{"compound": "PdCo2Ge2", "space_group": "P4/mbm, no. 127", "system": "(101)-oriented surface, 8.8 Å film", "method": "HSE06", "electronic DOS in a window of about ±0.2 eV centered on the Fermi energy [states/eV per atom]": 0.185, "spin polarization near EF [%]": 13.36, "largest local spin magnetic moment μ_spin [μB]": 1.873}
{"compound": "Ta2Ni3", "space_group": "P4/nmm, no. 129", "system": "(100)-oriented surface, 9.4 Å film", "method": "HSE06", "electronic DOS in a window of about ±0.2 eV centered on the Fermi energy [states/eV per atom]": 0.539}
{"compound": "VMo2C2", "space_group": "R-3m, no. 166", "system": "(11-20)-oriented surface, 10.3 Å film", "method": "r²SCAN+SOC", "electronic DOS in a window of about ±0.2 eV centered on the Fermi energy [states/eV per atom]": 0.669}
{"compound": "Ti5In4Ga", "space_group": "P4/mmm", "system": "(110) surface, 4.1 Å film", "method": "r²SCAN", "electronic DOS in a window of about ±0.2 eV centered on the Fermi energy [states/eV per atom]": 2.062}
{"compound": "Ti5NbRu6", "space_group": "Immm, no. 71", "system": "(001)-oriented surface, 6.5 Å film", "method": "PBEsol", "electronic DOS in a window of about ±0.2 eV centered on the Fermi energy [states/eV per atom]": 0.778}
{"compound": "Ca5Pd4Ag", "space_group": "P4/mmm, no. 123", "system": "(101)-oriented surface, 13.7 Å film", "method": "HSE06", "remark": "doubtful", "electronic DOS in a window of about ±0.2 eV centered on the Fermi energy [states/eV per atom]": 0.386}
{"compound": "WCo", "space_group": "R-3m, no. 166", "system": "(11-20)-oriented surface, 5.4 Å film", "method": "PBEsol+SOC", "electronic DOS in a window of about ±0.2 eV centered on the Fermi energy [states/eV per atom]": 1.352, "largest local spin magnetic moment μ_spin [μB]": 0.819, "largest single-atom μ_orb (magnitude) [μB]": 0.056}
{"compound": "Y2CuGe6", "space_group": "Amm2", "system": "(010) surface, 8.0 Å film", "method": "LDA", "electronic DOS in a window of about ±0.2 eV centered on the Fermi energy [states/eV per atom]": 0.374}
{"compound": "Sc2IrCo", "space_group": "Fm-3m, no. 225", "method": "HSE06", "electronic DOS in a window of about ±0.2 eV centered on the Fermi energy [states/eV per atom]": 0.345, "spin polarization near EF [%]": -3.64, "largest local spin magnetic moment μ_spin [μB]": 1.577}
{"compound": "Au4Ag5", "space_group": "I4/mmm, no. 139", "method": "PBEsol", "electronic DOS in a window of about ±0.2 eV centered on the Fermi energy [states/eV per atom]": 0.264}
{"compound": "NbNi3", "system": "film, in (0001) orientation,, about 13 Å thick, with Ta for the outermost Nb", "method": "HISS", "electronic DOS in a window of about ±0.2 eV centered on the Fermi energy [states/eV per atom]": 0.314}
{"compound": "SrAgZn2In", "space_group": "Imm2, no. 44", "method": "optPBE-vdW", "electronic DOS in a window of about ±0.2 eV centered on the Fermi energy [states/eV per atom]": 0.531}
{"compound": "Co2NiGa3", "space_group": "P-3m1, no. 164", "system": "(10-10)-oriented surface, 3.5 Å film", "method": "PBEsol", "electronic DOS in a window of about ±0.2 eV centered on the Fermi energy [states/eV per atom]": 0.885, "spin polarization near EF [%]": -37.33, "largest local spin magnetic moment μ_spin [μB]": 1.500}
{"compound": "Y2SnC", "space_group": "R-3m, no. 166", "system": "(11-20)-oriented surface, 7.2 Å film", "method": "r²SCAN", "remark": "doubtful", "electronic DOS in a window of about ±0.2 eV centered on the Fermi energy [states/eV per atom]": 0.312}
{"compound": "LaIr2PdAl4", "space_group": "R-3m, no. 166", "system": "(10-10)-oriented surface, 3.7 Å film", "method": "HISS", "remark": "doubtful", "electronic DOS in a window of about ±0.2 eV centered on the Fermi energy [states/eV per atom]": 0.426}
{"compound": "CaMg2Cu2", "space_group": "I4/mmm, no. 139", "system": "(100)-oriented surface, 8.3 Å film", "method": "r²SCAN", "remark": "doubtful", "electronic DOS in a window of about ±0.2 eV centered on the Fermi energy [states/eV per atom]": 0.504}
{"compound": "Y2HfGa2", "system": "(100) film, about 14 Å thick (on the ordered crystal's own axes), with In for the outermost Ga", "method": "r²SCAN", "electronic DOS in a window of about ±0.2 eV centered on the Fermi energy [states/eV per atom]": 0.927}
{"compound": "TiFe2Al", "space_group": "Fm-3m, no. 225", "system": "(110)-oriented surface, 6.1 Å film", "method": "r²SCAN", "remark": "doubtful: the cells may be in different spin or electronic states, so their differences needn't come from the stated change", "electronic DOS in a window of about ±0.2 eV centered on the Fermi energy [states/eV per atom]": 0.803, "spin polarization near EF [%]": -38.99}
{"compound": "Z-phase NbCrN", "system": "(101)-oriented surface, 8.3 Å film", "method": "PBEsol", "electronic DOS in a window of about ±0.2 eV centered on the Fermi energy [states/eV per atom]": 0.795}
{"compound": "Mg4La2PtPd", "space_group": "Amm2, no. 38", "system": "(010)-oriented surface, 10.7 Å film", "method": "r²SCAN", "electronic DOS in a window of about ±0.2 eV centered on the Fermi energy [states/eV per atom]": 0.701}
{"compound": "TlFeS2", "space_group": "C2/m, no. 12", "system": "(100)-oriented surface, 15.1 Å film", "method": "PBEsol", "remark": "not the ground state; doubtful", "electronic DOS in a window of about ±0.2 eV centered on the Fermi energy [states/eV per atom]": 0.630}
{"compound": "CaLaS2", "space_group": "P4/mmm, no. 123", "system": "(110)-oriented surface, 11.5 Å film", "method": "optB88-vdW", "electronic DOS in a window of about ±0.2 eV centered on the Fermi energy [states/eV per atom]": 0.324}
{"compound": "In3Ga2Sn2", "space_group": "C2/m, no. 12", "system": "(100)-oriented surface, 10.2 Å film", "method": "MS0", "electronic DOS in a window of about ±0.2 eV centered on the Fermi energy [states/eV per atom]": 0.484}
{"compound": "PtPdNi2", "system": "film, in (11-20) orientation,, about 8 Å thick, with Co for the outermost Pd", "method": "HSE06", "electronic DOS in a window of about ±0.2 eV centered on the Fermi energy [states/eV per atom]": 0.204, "spin polarization near EF [%]": -8.65, "largest local spin magnetic moment μ_spin [μB]": 2.369}
{"compound": "Mg2Ga", "space_group": "P-62m, no. 189", "method": "LDA", "electronic DOS in a window of about ±0.2 eV centered on the Fermi energy [states/eV per atom]": 0.332}
{"compound": "Mn2Fe5Al", "space_group": "I4/mmm, no. 139", "system": "(100)-oriented surface, 3.9 Å film", "method": "PBEsol+SOC", "remark": "doubtful", "electronic DOS in a window of about ±0.2 eV centered on the Fermi energy [states/eV per atom]": 1.199, "largest local spin magnetic moment μ_spin [μB]": 2.498, "largest single-atom μ_orb (magnitude) [μB]": 0.061}
{"compound": "HfZr5Ru4", "space_group": "P4/mmm, no. 123", "system": "(110)-oriented surface, 9.1 Å film", "method": "r²SCAN", "electronic DOS in a window of about ±0.2 eV centered on the Fermi energy [states/eV per atom]": 0.687}
{"compound": "Au3AgSn3", "space_group": "R-3, no. 148", "system": "(10-11)-oriented surface, 12.9 Å film", "method": "r²SCAN", "electronic DOS in a window of about ±0.2 eV centered on the Fermi energy [states/eV per atom]": 0.421}
{"compound": "WTi3Mo2C6", "space_group": "C2/m", "system": "(100) surface, 9.2 Å film", "method": "vdW-DF3-opt2", "electronic DOS in a window of about ±0.2 eV centered on the Fermi energy [states/eV per atom]": 0.431}
{"compound": "SrVCoP2", "space_group": "I-4m2, no. 119", "method": "HSE06", "electronic DOS in a window of about ±0.2 eV centered on the Fermi energy [states/eV per atom]": 0.223, "spin polarization near EF [%]": 15.65, "largest local spin magnetic moment μ_spin [μB]": 1.442}
{"compound": "TaAu2Cu", "space_group": "P4mm, no. 99", "system": "(110)-oriented surface, 6.1 Å film", "method": "MS-PBEl", "electronic DOS in a window of about ±0.2 eV centered on the Fermi energy [states/eV per atom]": 0.642}
{"compound": "La2IrPd", "space_group": "P4/mmm", "system": "(110) surface, 10.1 Å film", "method": "PBEsol", "electronic DOS in a window of about ±0.2 eV centered on the Fermi energy [states/eV per atom]": 0.625}